Calculated properties

With r2SCAN+rVV10, we obtain for C11H18N2O2 (P-1) a K_0 of 12 GPa.
Calculations on MnGeBr4 (C2/m) with r2SCAN+U+rVV10 yield a K_0 of 21 GPa.
Calculations on Ba2F5 (Ibam) with r2SCAN yield a K_0 of 62 GPa.
Calculations on CaBa14Na14N6 (Fm-3m) with r2SCAN yield a K_0 of 8 GPa.
Calculations on CeAgCs2Br6 (Fm-3m) with r2SCAN+U yield a K_0 of 23 GPa.
With r2SCAN, we obtain for Cr3Se2S2 (C2/m) a K_0 of 79 GPa.
With r2SCAN, we obtain for LiIO4 (P21/c) a K_0 of 29 GPa.
With r2SCAN, we obtain for Hf2ZrTaN (P4/mmm) a K_0 of 171 GPa.
With r2SCAN, we obtain for Zn3Ag2F8 (C2/m) a K_0 of 65 GPa.
With r2SCAN, we obtain for ordered Ba0.5Ca2.5Mg2 (P4/mmm) a K_0 of 21 GPa.
With r2SCAN, we obtain for Na2Cd(SO4)2·4H2O (P21/c) a K_0 of 36 GPa.
Calculations on Fe4CoZnO8 (R3m) with r2SCAN+U yield a K_0 of 186 GPa.
Calculations on BPS4 (I222) with r2SCAN+rVV10 yield a K_0 of 20 GPa.
Calculations on Mn2BaO3 (Immm) with r2SCAN+U yield a K_0 of 112 GPa.
Calculations on GaZr3 (Pm-3n) with r2SCAN yield a K_0 of 105 GPa.
Calculations on GaSbTe3 (P2_1/m) with r2SCAN+rVV10 yield a K_0 of 22 GPa.